First-principles data

1. K3MoS3 (C2/m, monoclinic): r2SCAN+rVV10 volume 27.9 Å3/atom
2. MgIrAgZn (F-43m): r2SCAN Ir–Zn nearest-neighbor distance 2.69 Å, Mg–Ag nearest-neighbor distance 2.69 Å
3. Na2BaNp2O7 (I4/mmm, tetragonal): r2SCAN volume 15.6 Å3/atom
4. In2GeTe6 (C2/c, monoclinic): r2SCAN+rVV10 K/μ 1.53, longitudinal wave velocity 2.36 km/s, v_t 1.39 km/s, average elastic wave velocity v_m 1.55 km/s, Debye temperature (Θ_D) 137 K, κ_L,min 0.26 W m⁻¹ K⁻¹